Computed values

Task: estimate the RPBE result for the (103) surface of CaNi2As2 (I4/mmm).
Answer: adsorption energy of whole H2O in RPBE -0.48 eV

Task: estimate the r2SCAN result for the (210) face of Nb1 Tc2 Ti1 (Fm-3m, cubic).
Answer: surface energy 3.13 J/m2

Q: What does the study of doping limits (r²SCAN+rVV10, against HSE06's band edges) give for potassium selenide (Pnma, orthorhombic)?
A: The n-type doping limit below the conduction-band bottom is -0.55 eV and the p-type doping limit above the valence-band top is -0.03 eV.

Task: estimate the HSE06 result for sulvanite Cu3NbS4 (P-43m).
Answer: calculated least direct gap 3.12 eV and calculated band gap with spin-orbit coupling 2.60 eV

Task: estimate the RPBE result for the (010) face of Ta1 Te5 (Cmcm, orthorhombic).
Answer: adsorption energy of H by RPBE 0.73 eV, adsorption energy of Cl by RPBE 0.20 eV and adsorption energy of H less that of Cl by RPBE 0.53 eV

Q: What does r2SCAN give for Ca7 O32 Rh1 Sr24 (Pm, monoclinic)?
A: The bulk modulus is 94 GPa.

Q: What does r2SCAN give for Se4 Ta3 (P6_3/m, hexagonal)?
A: The bulk modulus is 83 GPa.

Task: estimate the r2SCAN result for Bi15 Ga1 O64 V16 (I-4m2, tetragonal).
Answer: net moment 0.00 μB/atom